Computed values

BaPd(SO4)2 (C2/m)
functional: DFT-r2SCAN
electron Frohlich coupling: 12.2
hole Frohlich coupling: 13.1
mean longitudinal polar phonon: 38 meV

Ni$_2$PdO$_4$ (Cmmm, #65)
functional: r2SCAN+U
mean phonon frequency (Ni): 212 cm-1
mean phonon frequency (Pd): 285 cm-1
mean phonon frequency (O): 460 cm-1

Cs2TlBiF6 (Fm-3m)
functional: DFT-r2SCAN
remark: has imaginary modes
electronic permittivity: 2.74
refractive index: 1.66
birefringence: 0.000
reflectance below the gap: 0.061
electronic polarisability: 20.6 Å³ per formula unit
highest polar longitudinal frequency: 381 cm-1

GaCrSe$_3$ (Pnma, #62)
functional: DFT-r2SCAN
isochoric specific heat at 298 K: 0.325 J/(g K)

CaScAlSiO6 (C2), electrons
functional: r2SCAN + SOC
Seebeck coefficient at 600 K (doping 1e+18 per cm³): -785 μV/K
Seebeck coefficient at 600 K (doping 1e+19 per cm³): -587 μV/K
Seebeck coefficient at 600 K (doping 1e+20 per cm³): -388 μV/K
Seebeck coefficient at 600 K (doping 1e+21 per cm³): -190 μV/K

PtSe$_2$ (platinum(IV) selenide) (R$\bar{3}$m, #166)
functional: r2SCAN+rVV10
percent change of axes for 1 percent of volume (a): 0.03
percent change of axes for 1 percent of volume (c): 0.94

hexagonal barium dibromide
functional: r2SCAN+rVV10
rms displacement at 298 K (Ba, c): 0.132 Å
rms displacement at 298 K (Ba, perpendicular to c): 0.128 Å
rms displacement at 298 K (Br, c): 0.139 Å
rms displacement at 298 K (Br, perpendicular to c): 0.137 Å

NiP2TeO8 (P21/m)
functional: r2SCAN+U
remark: has imaginary modes
most imaginary phonon frequency: -68 cm-1
highest phonon frequency: 1297 cm-1
highest longitudinal phonon frequency at gamma: 1295 cm-1

Bi$_3$ScSe$_6$ (P2$_1$/m, #11), conduction electrons
functional: r2SCAN + SOC
remark: The undoped crystal's own electrons and holes change the coefficient by 10 μV/K or more up to 10¹⁹ per cm³ at 600 K and up to 10¹⁹ at 900 K, and the second set's often at heavier doping and lower temperature too. Those values hang on the gap, and on giving electrons and holes the same relaxation time. r2SCAN usually makes a gap too narrow. HSE06 gives these bands a gap of 0.56 eV
Seebeck coefficient at 900 K (doping 1e+18 per cm³): -113 μV/K
Seebeck coefficient at 900 K (doping 1e+19 per cm³): -181 μV/K
Seebeck coefficient at 900 K (doping 1e+20 per cm³): -198 μV/K
Seebeck coefficient at 900 K (doping 1e+21 per cm³): -28 μV/K

Al(SO4)(OH) (C2/c)
functional: DFT-HSE06
electronic permittivity: 2.55
refractive index: 1.60
birefringence: 0.031
reflectance below the gap: 0.053
electronic polarisability: 6.24 Å³ per formula unit

AgBSe2 (C2/c), electrons
functional: r2SCAN + SOC
highest power factor over relaxation time (300 K): 14 ×10¹⁰ W/(m K² s)
highest power factor over relaxation time (600 K): 39 ×10¹⁰ W/(m K² s)
highest power factor over relaxation time (900 K): 64 ×10¹⁰ W/(m K² s)

Zn(AsF$_6$)F (Imma, #74), conduction electrons
functional: HSE06 + SOC
Seebeck coefficient at 600 K (doping 1e+18 per cm³): -534 μV/K
Seebeck coefficient at 600 K (doping 1e+19 per cm³): -338 μV/K
Seebeck coefficient at 600 K (doping 1e+20 per cm³): -156 μV/K
Seebeck coefficient at 600 K (doping 1e+21 per cm³): -44 μV/K

Ba$_3$NbAs$_3$O (Pnma, #62)
functional: r2SCAN+rVV10
remark: without LO-TO splitting
highest zone-center phonon frequency: 658 cm⁻¹

Co21Ge2B6 (Fm-3m), at 600 K
functional: DFT-r2SCAN
remark: metallic, and in good metals electrons carry most of the heat; the lattice part leaves out scattering by electrons, so may be too high
lattice thermal conductivity: 2.8 W/(m K)
isotopically pure lattice thermal conductivity: 2.8 W/(m K)
lattice thermal conductivity in 100 nm grains: 2.4 W/(m K)
lattice thermal diffusivity: 0.69 mm²/s
isochoric heat capacity: 4.10 MJ/(m³ K)
heat capacity weighted anharmonic linewidth percent of frequency: 2.7

Sn2P2Se6 (Pc)
functional: r2SCAN+rVV10 and r2SCAN
elastic constant (C11): 45.6 GPa
elastic constant (C12): 16.5 GPa
elastic constant (C13): 12.3 GPa
elastic constant (C22): 35.4 GPa
elastic constant (C23): 16.6 GPa
elastic constant (C33): 28.7 GPa

Cd$_4$TeSe$_2$S (I$\bar{4}$2m, #121)
functional: r2SCAN+rVV10
rms displacement along one axis at 298 K (Cd): 0.146 Å
rms displacement along one axis at 298 K (Te): 0.129 Å
rms displacement along one axis at 298 K (Se): 0.127 Å
rms displacement along one axis at 298 K (S): 0.125 Å